Computed values

trigonal S$_{5}$SeSn$_{2}$Zr (space group P3m1)
functional: optB88-vdW
computed smallest direct gap: 1.059 eV

tetragonal BaBiIO$_{2}$ (space group I4mm), +2.25% shear strain between [100] and [001]
functional: r²SCAN-L
computed smallest direct gap: 2.381 eV

orthorhombic Al$_{6}$AsP$_{5}$ (space group C222), at 1 GPa
functional: DD-RSH-CAM
computed smallest direct gap: 2.283 eV

rhombohedral Bi$_{2}$O$_{4}$Sr (space group R-3m), +1.5% uniaxial strain along [11-20]
functional: HSE06+D3(BJ)
computed smallest direct gap: 3.663 eV

CsPdI3 (space group C2/m)
functional: HSE06
computed smallest direct gap: 2.219 eV

ottemannite ditin trisulfide (space group Pnma), -0.5% biaxial strain in the (001) plane
functional: SCAN+rVV10
computed smallest direct gap: 0.944 eV

orthorhombic AsB$_{3}$Bi$_{3}$In (space group Amm2)
functional: HISS
computed smallest direct gap: 0.228 eV

LiZrRhPb (space group F-43m)
functional: WC
computed smallest direct gap: 1.810 eV

CoSb2-type iridium dinitride, -1.2% uniaxial strain along [010]
functional: SCAN+rVV10
computed smallest direct gap: 1.138 eV

tetragonal Ag$_{2}$AlGaSe$_{4}$ (space group I-4)
functional: HSE06
computed smallest direct gap: 1.853 eV

orthorhombic Cd$_{3}$S$_{2}$Te$_{2}$Zn (space group Pmm2)
functional: evGW0@r²SCAN
computed smallest direct gap: 1.582 eV

rhombohedral AsB$_{4}$N$_{2}$P (space group R3m), +2.4% uniaxial strain along [11-20]
functional: GFN1-xTB (tight binding)
remark: doubtful: the gap is so narrow that the bands may be crossed or inverted
computed smallest direct gap: 0.122 eV